Calculated properties

## SiH4 adsorbed on bare GaP(110), coverage 0.80 per nm², intact
ωB97M-V//r2SCAN+rVV10 results
remark: the same calculation in r2SCAN+rVV10 missed its lab check
adsorption energy (negative if bound): -0.41 eV

## Al(CH3)2Cl on mono-H-terminated Ge(100)-2×1 (one H per dimer atom), coverage 0.78 per nm², intact
ωB97M-V//r2SCAN+rVV10 results
remark: not checked against measurements; counts from the monomer, though the vapour can be largely dimers
adsorption energy (negative if bound): -0.72 eV

## incoming Br atom adsorbed on Mo(110) with 5.3 Br per nm² already on the surface, 1.12 nm² cell
optB88-vdW//rev-vdW-DF2 results
remark: the same calculation in rev-vdW-DF2 missed its lab check on clean surfaces; the layer rearranges into a higher form than its reference, and a lower one may exist
adsorption energy E_ads (negative = bound): -3.42 eV
ΔΔE_ads vs. clean surface (positive = weaker binding): 0.60 eV

## HCN on tetragonal MoSi2(112) with Si termination
optB88-vdW//rev-vdW-DF2 results
remark: the same calculation in rev-vdW-DF2 missed its lab check; the surface itself rearranges
adsorption energy E_ads (negative = bound): -1.60 eV
formation energy (gas-phase references: CH4, NH3, H2): 1.49 eV

## CO adsorbate on a clean amorphous InGaZnO4 substrate, coverage 0.86 per nm², intact
rev-vdW-DF2//r2SCAN+rVV10 results
remark: not checked against measurements; one small patch, and a learned potential made the glass; a bond of the surface opens
adsorption energy (negative if bound): -1.07 eV

## SiH3Cl adsorbate on Mo5Si3(110), Si-terminated
r2SCAN+rVV10//rev-vdW-DF2 results
remark: the same calculation in rev-vdW-DF2 missed its lab check
adsorption energy E_ads (negative = bound): -1.43 eV
formation energy (gas-phase references: SiH4, HCl, H2): -2.22 eV

## CH3CH2CH2CH3 adsorbed on Ni(111)
RPBE//rev-vdW-DF2 results
remark: the same calculation in rev-vdW-DF2 missed its lab check
adsorption energy E_ads (negative = bound): 0.32 eV
formation energy referenced to gas-phase CH4 and H2: 2.70 eV

## F2 adsorption complex on OH-covered amorphous Al2O3, with 7.2 OH groups/nm², coverage 0.90 per nm², intact
rev-vdW-DF2//r2SCAN+rVV10 results
remark: not checked against measurements; one small patch, and a learned potential made the glass; the surface is metastable, as it has a lower form; at best metastable, as a reacted form is lower in r2SCAN+rVV10
adsorption energy (negative if bound): -0.79 eV

## SiMe4 adsorbed on bare rutile TiO2(110), coverage 0.87 per nm², intact
RPBE-D3//r2SCAN+rVV10 results
remark: not checked against measurements; depends on the slab's thickness
adsorption energy (negative if bound): -0.82 eV

## MeNH2 adsorbed on α-cristobalite SiO2(101) with 4.9 single silanols per nm², coverage 0.61 per nm², intact
RPBE-D3//r2SCAN+rVV10 results
remark: the same calculation in r2SCAN+rVV10 missed its lab check
adsorption energy (negative if bound): -0.83 eV

## Ru(EtCp)2 adsorbed on TiN(111), with a full layer of O in the places of the next N, and H on one O in three, coverage 0.62 per nm², intact
rev-vdW-DF2 results
remark: not checked against measurements; an idealized termination
adsorption energy (negative if bound): -1.02 eV

## SiH4 adsorbed on bare InAs(110), coverage 0.64 per nm², intact
RPBE-D3//r2SCAN+rVV10 results
remark: the same calculation in r2SCAN+rVV10 missed its lab check
adsorption energy (negative if bound): -0.24 eV